{"compound": "clean (010)-oriented NiSi surface (Pnma convention, b shorter than a and c)", "system": "Cl atom (bonded to Si of the surface; one of 2 alike) of reacted WCl6 (split into Cl4W (on Ni and Si) and 2 × Cl (on Si)), 0.89 nm⁻² coverage", "method": "r²SCAN+rVV10", "remark": "the thin slab distorts; the surface is metastable, as it has a lower form; other products may be lower", "bond length Cl-Si (to the surface) [Å]": 2.08, "height above the adsorbate-free surface's top heavy atom [Å]": 2.0}
{"compound": "F–Si(111) (one Si–F bond per top-layer atom)", "system": "Cl atom (bonded to Si of the surface) of reacted HfCl4 (split into Cl3FHf (with F from the slab, on F) and Cl (on Si)), 0.87 nm⁻² coverage", "method": "r²SCAN+rVV10", "remark": "an idealized termination; other products may be lower", "bond length Cl-Si (to the surface) [Å]": 2.08, "height above the adsorbate-free surface's top heavy atom [Å]": 0.5}
{"compound": "pristine monoclinic ZrO2(-111)", "system": "Cl atom (in Cl2HSi; bonded to Si, and to Zr of the surface; one of 2 alike) of reacted SiHCl3 (split into Cl2HSi (on O and Zr) and Cl (on Zr)), 0.75 nm⁻² coverage", "method": "r²SCAN+rVV10", "remark": "other products may be lower", "bond length Cl-Si [Å]": 2.09, "bond length Cl-Zr (to the surface) [Å]": 3.01, "height above the adsorbate-free surface's top heavy atom [Å]": 2.0}
{"compound": "bare Ru(0001)", "system": "Cl atom (bonded to Si) of intact adsorbed SiCl4, coverage 0.99 per nm²", "method": "r²SCAN+rVV10", "remark": "at best metastable, as a reacted form is lower", "bond length Cl-Si [Å]": 2.02, "height above the adsorbate-free surface's top heavy atom [Å]": 5.4}
{"compound": "a-Al2O3 with OH coverage of 7.2 nm⁻²", "system": "Cl atom (bonded to Si; accepting an H bond from O) of intact adsorbed SiH2Cl2, 0.90 nm⁻² coverage", "method": "r²SCAN+rVV10", "remark": "one small patch, and a learned potential made the glass; the surface is metastable, as it has a lower form; a bond of the surface opens", "bond length Cl-Si [Å]": 2.07, "hydrogen-bond length from H to its acceptor (accepted from O) [Å]": 2.58, "height above the adsorbate-free surface's top heavy atom [Å]": 1.3}
{"compound": "(101) face of alpha-cristobalite SiO2 carrying 4.9 hydroxyls per square nanometre as single silanols", "system": "Cl atom (in Cl2Si; bonded to Si; one of 2 alike) of the adsorbed product of the step O-Si(nPr)Cl2* + H → O-SiCl2* + C3H8 (earlier: Si(nPr)Cl3 binds at O-H and loses Cl as HCl), 0.61 nm⁻² coverage", "method": "r²SCAN+rVV10", "remark": "the product may have lower forms", "bond length Cl-Si [Å]": 2.05, "height above the adsorbate-free surface's top heavy atom [Å]": 1.6}
{"compound": "hydroxylated (-111) surface of monoclinic HfO2 with 2.3 terminal and 2.3 bridging OH groups per nm²", "system": "Cl atom (in Cl3Si; bonded to Si) of the adsorbed product of the step O-H* + SiCl4 → O-SiCl3* + HCl, 0.76 nm⁻² coverage", "method": "r²SCAN+rVV10", "remark": "the product may have lower forms", "bond length Cl-Si [Å]": 2.12, "height above the adsorbate-free surface's top heavy atom [Å]": 2.7}
{"compound": "bare (0001) face of beta-Si3N4", "system": "Cl atom (bonded to Si, and to Si of the surface) of intact adsorbed SiMe3Cl, 0.67 nm⁻² coverage", "method": "r²SCAN+rVV10", "remark": "the surface is metastable, as it has a lower form; at best metastable, as a reacted form is lower", "bond length Cl-Si [Å]": 2.23, "bond length Cl-Si (to the surface) [Å]": 2.25, "height above the adsorbate-free surface's top heavy atom [Å]": 1.7}
{"compound": "bare Si0.5Ge0.5(100) in the p(2×2) buckled-dimer reconstruction", "system": "Cl atom (in Cl2HSi; bonded to Si; one of 2 alike) of reacted SiHCl3 (split into Cl2HSi (on Ge) and Cl (on Si)), 0.82 nm⁻² coverage", "method": "r²SCAN+rVV10", "remark": "one random arrangement of the alloy; other products may be lower", "bond length Cl-Si [Å]": 2.06, "height above the adsorbate-free surface's top heavy atom [Å]": 1.5}
{"compound": "uncovered (111) face of copper", "system": "Cl atom (in ClH2Si; bonded to Si) of reacted SiH3Cl (split into ClH2Si (on Cu) and H (on Cu)), 1.14 nm⁻² coverage", "method": "r²SCAN+rVV10", "remark": "other products may be lower", "bond length Cl-Si [Å]": 2.12, "height above the adsorbate-free surface's top heavy atom [Å]": 2.8}
{"compound": "pristine C54 TiSi2(001)", "system": "Cl atom (in Cl3Si; bonded to Si) of reacted SiCl4 (split into Cl3Si (on Si and Ti) and Cl (on Ti)), 0.64 nm⁻² coverage", "method": "r²SCAN+rVV10", "remark": "the thin slab distorts; the surface is metastable, as it has a lower form; other products may be lower", "bond length Cl-Si [Å]": 2.05, "height above the adsorbate-free surface's top heavy atom [Å]": 3.8}
{"compound": "amorphous InGaZnO4 with 6.9 OH per nm²", "system": "Cl atom (bonded to Si) of intact adsorbed SiH2Cl2, coverage 0.86 per nm²", "method": "r²SCAN+rVV10", "remark": "one small patch, and a learned potential made the glass; the surface is metastable, as it has a lower form; at best metastable, as a reacted form is lower", "bond length Cl-Si [Å]": 2.11, "height above the adsorbate-free surface's top heavy atom [Å]": -1.3}
{"compound": "uncovered (0001) face of cobalt", "system": "Cl atom (in C3H7ClSi; bonded to Si, and to Co of the surface) of reacted Si(nPr)Cl3 (split into C3H7ClSi (on Co) and 2 × Cl (on Co)), 1.19 nm⁻² coverage", "method": "r²SCAN+rVV10", "remark": "other products may be lower", "bond length Cl-Si [Å]": 2.18, "bond length Cl-Co (to the surface) [Å]": 2.62, "height above the adsorbate-free surface's top heavy atom [Å]": 2.7}
{"compound": "uncovered (110) face of molybdenum", "system": "Cl atom (in Cl3Si; bonded to Si, and to 2 Mo of the surface) of the adsorbed product of the step SiCl4 → SiCl3* + Cl*, 0.89 nm⁻² coverage", "method": "r²SCAN+rVV10", "remark": "the product may have lower forms", "bond length Cl-Si [Å]": 2.37, "shortest bond length Cl-Mo (to the surface) [Å]": 2.61, "longest bond length Cl-Mo (to the surface) [Å]": 2.67, "height above the adsorbate-free surface's top heavy atom [Å]": 2.3}
{"compound": "(111)-oriented CoSi2 with a bare surface ending in the atomic planes Si, Co, Si", "system": "Cl atom (bonded to Si and Co of the surface) of reacted TaCl5 (split into Cl3Ta (on Co and Si), Cl (on Si) and Cl (on Co and Si)), 0.91 nm⁻² coverage", "method": "r²SCAN+rVV10", "remark": "other products may be lower", "bond length Cl-Si (to the surface) [Å]": 2.17, "bond length Cl-Co (to the surface) [Å]": 2.38, "height above the adsorbate-free surface's top heavy atom [Å]": 1.6}